Formula; Symmetry; Case; Functional; Remark; Result
gallium nitride; P63mc; wurtzite structure, in shear on (11-22) along [-1-123], other stresses relaxed; DFT (r2SCAN); -; "strain energy (at 1.4% shear strain) 0.9 meV/atom; strain energy (at 3.5% shear strain) 5.5 meV/atom; strain energy (at 7% shear strain) 21.9 meV/atom; strain energy (at 10.5% shear strain) 48.5 meV/atom; strain energy (at 14% shear strain) 84.0 meV/atom; strain energy (at 17.5% shear strain) 127.3 meV/atom"
clean tungsten (110) surface; -; "reaction TaCl5 → TaCl4* + Cl* at a full inhibitor layer of aniline (bound by aniline → C6H6N* + ½ H2; 2.0 per nm²), less one molecule per cell,, 1.48 nm² cell, gas at 10 Pa"; transition-state theory on r2SCAN+rVV10; "not checked against measurements; the inhibitors move aside, over an unknown barrier; with estimated vibrations"; "Arrhenius activation energy of the reaction from the adsorbed state (400 °C) 0.10 eV; log10 of the prefactor of the reaction from the adsorbed state in s⁻¹ (400 °C) 13.2; log10 of the rate constant of the reaction from the adsorbed state in s⁻¹ (400 °C) 12.5; log10 of the reverse rate constant in s⁻¹ (400 °C) 12.6; log10 of the forward rate per site in s⁻¹, ignoring the reverse reaction (400 °C) 4.0"
dication [Hf(HPO4)(H2O)6]²⁺ in water; -; "dodecahedral, singlet, ligand bound by 2 phosphoryl O, protonated at phosphoryl O; ligand, in any protonation state: phosphate"; B3LYP-D4/C-PCM with no outer waters; -; "O-H bond length of the most positive H 0.973 Å; zero-point energy 468.1 kJ/mol; coordination number of Hf 8"
Cu2O(100) with a bridging OH density of 5.6 nm⁻², as a model of the native oxide on Cu; -; reaction O-H* + Ru(dmpd)2 → O-Ru(dmpd)* + Hdmpd (Ru(dmpd)2 = bis(2,4-dimethylpentadienyl)ruthenium), 1.43 nm² cell, gas at 10 Pa; transition-state theory on rev-vdW-DF2//r2SCAN+rVV10; "this method missed its lab check on sticking probabilities; the saddle may be that of another motion"; "log10 of the net rate per site in s⁻¹, ignoring competing reactions (150 °C) -6.1; log10 of the net rate per site in s⁻¹, ignoring competing reactions (250 °C) -5.1; log10 of the net rate per site in s⁻¹, ignoring competing reactions (350 °C) -4.4; log10 of the net rate per site in s⁻¹, ignoring competing reactions (450 °C) -3.8"
amorphous InGaZnO4; -; "O atom (bonded to 1 In, 1 Ga and 2 Zn; 3.00 Å from the defect) at an O vacancy (charge 0; the missing O was bonded to 1 In, 2 Ga and 1 Zn; nearest metals In at 1.6 Å, Zn at 2.0 Å, Ga at 2.3 Å, Ga at 2.5 Å and Ga at 2.8 Å)"; LAK on r2SCAN geometries; "such values missed their lab check; a learned potential made the glass"; quadrupole coupling C_Q of ¹⁷O 2.48 MHz
amorphous indium gallium zinc oxide with an atomic ratio of In:Ga:Zn = 10:1:1; -; "In atom (bonded to 6 O; 3.74 Å from the defect) at interstitial H (charge -1; as H on metal; nearest metals In at 1.9 Å, In at 2.3 Å, In at 2.9 Å, Ga at 3.1 Å and Ga at 3.4 Å)"; LAK on r2SCAN geometries; "such values missed their lab check, which had only other elements; a learned potential made the glass; usually not the lowest form at this charge"; quadrupole coupling C_Q of ¹¹⁵In 198 MHz
dissociation of adsorbed CH3CH2C into adsorbed CH3CHC and H on Mo(110); -; -; RPBE//rev-vdW-DF2; -; activation barrier from the adsorbed reactant 0.57 eV
W–Br bond scission on electron attachment to gas-phase WBr giving W⁻ and neutral Br; -; -; ωB97M-V//ωB97X-D3(BJ); not checked against measurements; thermochemical threshold energy at 0 K 2.52 eV
K/1H-MoTe2 free-standing monolayer with one Te2 double vacancy, both Te atoms of a column removed (one K atom); -; -; r2SCAN+rVV10; "this method missed its lab check; the highest hop lies on one face, not in the crossing"; "energy relative to the free atom (at the transition state for passing through) 0.23 eV; energy relative to bulk K (at the transition state for passing through) 1.15 eV; energy relative to an adatom on the pristine sheet (at the transition state for passing through) 1.74 eV"
a-SiO2 surface with OH coverage of 4.1 nm⁻²; -; "etch step (*O)2SiF2 + CF2(g) → (*O)SiF2-CF2-*O (CF2 inserting into the Si-O back bond; once the site has reacted with 1 HF), at a site with one Si that starts bonded to F at 1.57, F at 1.58, O at 1.59 and O at 1.61 Å, whose 1.61 Å bond breaks, 1.45 nm² cell"; transition-state theory on HSE06-D3(BJ)//r2SCAN+rVV10 with a CCSD(T) cluster correction; "r2SCAN+rVV10 missed its lab check on barriers; one patch of a glass that a learned potential made; one site of one small amorphous model; the surface is metastable, as it has a lower form"; "log10 of the rate of crossing the barrier in s⁻¹ (from the gas at 1 Torr, per free site, 25 °C) -10.9; log10 of the rate of crossing the barrier in s⁻¹ (from the gas at 1 Torr, per free site, 250 °C) -5.9; log10 of the rate of crossing the barrier in s⁻¹ (from the gas at 1 Torr, per free site, 600 °C) -3.0; log10 of the rate constant of crossing the barrier in s⁻¹ (from the adsorbed state, 25 °C) -5.1; log10 of the rate constant of crossing the barrier in s⁻¹ (from the adsorbed state, 250 °C) 2.0; log10 of the rate constant of crossing the barrier in s⁻¹ (from the adsorbed state, 600 °C) 5.7"
diamond cubic silicon; -; zirconium in an interstitial position, charge 0, spin 1, about C3v symmetry, nucleus: Si with 4 Si at 2.31 to 2.35 Å, 4.84 Å from the atom with the most spin, mean of 3 alike; r2SCAN on HSE06 geometries; "the ground state is unsure; not fully relaxed; the isotropic part lacks core polarization"; "isotropic ²⁹Si hyperfine coupling a -14.5 MHz; axial ²⁹Si hyperfine coupling b (A∥ = a + 2b) -0.57 MHz"
the (41-52) twin boundary in WC-type WC; -; -; DFT-PBEsol; not checked against measurements; grain boundary energy 3.917 J/m²
isolated system of one neutral chlorine atom and one neutral ruthenium atom; -; lowest electronic state found, spin-unrestricted; scalar-relativistic r2SCAN; -; "expectation value of S² (0.25 Å apart) 3.79; expectation value of S² (0.3 Å apart) 4.34; expectation value of S² (0.35 Å apart) 1.03; expectation value of S² (0.4 Å apart) 0.78; expectation value of S² (0.45 Å apart) 0.77; expectation value of S² (0.5 Å apart) 0.76"
ion-pair production in the gas phase (e + CrOBr2 → CrOBr⁺ + Br⁻ + e); -; -; B2GP-PLYP-D3(BJ)//ωB97X-D3(BJ); "not checked against measurements; spin-contaminated; a ground state's spin is unsure"; thermochemical threshold energy at 0 K 9.21 eV
the gas-phase reaction HfCl4 + SiH(OSiH3)3 → Hf(Si(OSiH3)3)Cl3 + HCl; -; "second reactant: a molecular model of a hydride; surface modeled: silica"; collision-limit rate theory on r2SCAN-D4//ωB97X-D3(BJ); "not checked against measurements; no saddle was found, and the real rate may be far lower; the new group bends back onto the metal, which a surface may not allow; one step's saddle wasn't found in DFT"; "log10 of an upper bound on the rate constant in cm³ molecule⁻¹ s⁻¹ (100 °C, high-pressure limit) -41.4; log10 of an upper bound on the rate constant in cm³ molecule⁻¹ s⁻¹ (200 °C, high-pressure limit) -34.8; log10 of an upper bound on the rate constant in cm³ molecule⁻¹ s⁻¹ (300 °C, high-pressure limit) -30.5; log10 of an upper bound on the rate constant in cm³ molecule⁻¹ s⁻¹ (400 °C, high-pressure limit) -27.5"
bare amorphous Al2O3 surface; -; reaction Al* + 3 CF3COOH(g) → Al vacancy holding 3 H + Al(CF3COO)3(g) at a top Al atom (originally bonded to 3 O), 1.11 nm² cell; ωB97M-V//r2SCAN+rVV10; "r2SCAN+rVV10 missed its lab check on which materials etch; one patch of a glass that a learned potential made"; overall reaction energy per atom removed -2.63 eV